Computed values

## Ni8CoFe3 (space group #10)
DFT-LDA results
E_form: -0.06 eV atom⁻¹

## NbTaNa2O6 (space group #6)
SevenNet-l3i5 (machine-learned potential) results
remark: without LO-TO splitting
highest Γ-point phonon frequency: 852 cm^-1